Computed values

Task: estimate the r2SCAN+rVV10 result for KNaLi2Mg2Si2S8 in Pca21.
Answer: magnetization M 0.0 μB per atom

Q: What does r²SCAN give for Cs4Al2O4(O2) in P-1?
A: The magnetization M is 0.0 μB per atom.

Q: What does r²SCAN give for monoclinic WO3 in P21/c?
A: The magnetization M is 0.0 μB per atom.

Task: estimate the HSE06+D3 result for LaAg2GaS4 in I-42m.
Answer: magnetization M 0.0 μB per atom

Task: estimate the HSE06 result for CrIrTeO6 in P42nm.
Answer: magnetization M 0.0 μB per atom

Task: estimate the r²SCAN result for MnFe3Ga in P21/m.
Answer: magnetization M 2.2 μB per atom

Q: What does r²SCAN give for CuGa3P2S2 in Pm?
A: The magnetization M is 0.0 μB per atom.

Task: estimate the GGA-PBEsol result for Cu3Al in I4/mmm.
Answer: magnetization M 0.0 μB per atom